Crystal & Space group & Method & Atomic volume [Å^3/atom] \\
\hline
Cr2Se2IBr & Pmm2 & r2SCAN+rVV10 & 25.5 \\